When a single Co_ad on Co-substituted Cu(111) (top-layer Co atomic fraction 0.25) is calculated with DFT (PBEsol) (remark: the added element's arrangement is assumed), the shortest interatomic distance to Co at the equilibrium adsorption site (lowest in energy) is 2.06 Å, the height above the topmost atom of the clean surface at the most stable adsorption site is 1.62 Å, the atoms-in-molecules (AIM) charge at the lowest-energy site is 0.14 e and the absolute Hirshfeld spin moment of the adatom at its most stable site is 2.15 μB.
We ran r2SCAN+rVV10 on a single Al adatom on bare CoSi2(111), ending in a Si-Co-Si trilayer and found that its d_TS(ad–Co), shortest, lowest-barrier hop is 2.35 Å, its perpendicular height at the transition state for the most favourable hop, referenced to the clean surface's highest atom is 1.46 Å, its Bader charge at the saddle point for the most favorable hop is 1.18 e and its size of the adatom's Hirshfeld spin moment at the activated state of the easiest hop is 0.00 μB.